DFT results

HSE06 hybrid DFT run on low quartz (silicon dioxide), gallium atom occupying a silicon lattice site complexed with a magnesium atom occupying a silicon lattice site, in its lowest form at each charge (remark: the supercell may bias an open shell's anisotropy; not checked against measurements) finished: lowest eigenvalue of the elastic dipole tensor in charge state 0 (positive for lattice expansion) = -7.5 eV, intermediate eigenvalue of the elastic dipole tensor in charge state 0 (positive for lattice expansion) = 2.9 eV, largest eigenvalue of the defect force-dipole tensor at charge 0 (positive when the defect expands the lattice) = 9.0 eV
r2SCAN meta-GGA run on 4H-silicon carbide, magnesium atom occupying a silicon lattice site complexed with a nitrogen atom occupying a carbon lattice site, in its lowest form at each charge (remark: not checked against measurements) finished: lowest diagonal component of the elastic dipole tensor in its principal axes, for charge state -1 and a Fermi level at the valence band edge (positive if it swells the crystal) = 5.0 eV, middle principal elastic dipole moment at charge -1, Fermi level at VBM (sign convention: positive expands the crystal) = 5.8 eV, P_max(q = -1, EF = E_VBM), largest eigenvalue of the elastic dipole tensor (positive = expansion) = 7.7 eV